{"formula": "adsorbate-free α-Al₂O₃(0001)", "case": "band of the Al-N stretch of N bonded to Al and two C (mixed with the motion of the slab's own bonds; symmetric N-C stretch of CH3 bonded to N; one mode per cell) at the reacting site after the step SiMe2(NMe2)2 → SiMe2(NMe2)* + NMe2*, 1.4 nm² supercell", "xc": "r2SCAN+rVV10", "remark": "other bonds also changed, which the equation doesn't show; the product may have lower forms", "mean length of the bonds involved in the stretch [Å]": 1.820, "longitudinal Cartesian force constant between the bonded atoms [eV/Å²]": 15.9}
{"formula": "β-Si3N4(0001) with 6.0 NH2 and 6.0 NH per nm²", "case": "band of the Si-N stretch of NH2 bonded to Hf and Si (one mode per cell) at the reacting site after the step N-Hf(NH2)(NMe2)2* + NH3 → N-Hf(NH2)2(NMe2)* + HNMe2 (earlier: Hf(NMe2)4 binds at N-H and loses NMe2 as HNMe2, then NH3 replaces the grafted group's NMe2 with NH2, releasing HNMe2), 1.5 nm² cell", "xc": "rev-vdW-DF2", "remark": "the product may have lower forms", "mean length of the bonds involved in the stretch [Å]": 1.770}